First-principles data

Compound	Symmetry	System	Functional	Remark	Result
t-phase ZrO2 (space group P42/nmc) with 12.5 cation% Ce	-	epitaxially strained to the (001) plane of the polar phase at 0% biaxial strain, in its own lowest-energy orientation, single Zr28Ce4O64 SQS	DFT-PBEsol	the same calculation in r2SCAN+rVV10 missed its lab check	mean static permittivity (at fixed strain) 54.9; static permittivity normal to the film (at fixed strain, with its fourfold axis in the film's plane) 70.0; lowest principal static permittivity (at fixed strain) 21.8; middle principal static permittivity (at fixed strain) 69.2; highest principal static permittivity (at fixed strain) 73.7
adsorbed Mo(NH)F5 on β-phase Mo2N(001) with a mixed Mo–N termination	-	-	rev-vdW-DF2	-	net Bader charge on the adsorbate -1.61 e; work function change on adsorption (one adsorbate per 1.08 nm²) 1.24 eV; highest harmonic wavenumber of the adsorbate 3309 cm-1
hydrogen transfer from cyclo[CH(SiH)CHCHCHCH]* to the Sc/Si-terminated ScSi(010) surface (forming cyclo[CH(Si)CHCHCHCH]* + H*, axes c < a < b)	-	-	rev-vdW-DF2	this method missed its lab check; the program warned about an electronic state	activation barrier from the adsorbed reactant 0.50 eV
indium-doped tetragonal HfO2 (space group P42/nmc) with In on 6.25% of its cation sites and compensating vacancies on 1.56% of its O sites	-	epitaxially strained to the (001) plane of the polar phase at 0% biaxial strain, in its own lowest-energy orientation, single Hf30In2O63 SQS	DFT-r2SCAN	not checked against measurements; the tetragonal cell is distorted, and is tetragonal only on average	mean optical permittivity 4.66
Cu	Fm-3m	randomly placed interstitial O atoms, c = 2.9/100 per lattice site, no phonons, direction-averaged	PBEsol + Kubo-Greenwood	not checked against measurements	residual resistivity 18.5 μΩ cm; residual resistivity per defect concentration 6.4 μΩ cm per % of sites
the reaction CH3C(CH2)(CH3)N* → CH3C(CH3)N* + CH2* on Mo(321)	-	-	RPBE//rev-vdW-DF2	not checked against measurements	reaction energy (each species adsorbed separately) 0.05 eV
the reaction Ru(C6H6)(chd)* → Ru(cyclo[CCHCHCHCHCH])(chd)* + H* on Ru(10-11)	-	chd: 1,3-cyclohexadiene	harmonic transition-state theory on RPBE//rev-vdW-DF2	-	log10 of the forward rate constant in s⁻¹ (200 °C) 5.9; log10 of the forward rate constant in s⁻¹ (300 °C) 7.2; log10 of the forward rate constant in s⁻¹ (400 °C) 8.2; log10 of the backward rate constant in s⁻¹ (300 °C, per site at unit coverages) -12.3; log10 of the reaction probability per collision from the gas (300 °C) -9.8
Ta2Si	I4/mcm	antisite disorder, long-range order parameter 0.74, where 1 is ordered and 0 random	DFT-PBEsol	-	density of states at the Fermi level 0.60 states/(eV atom); energy above the perfect crystal 0.247 eV/atom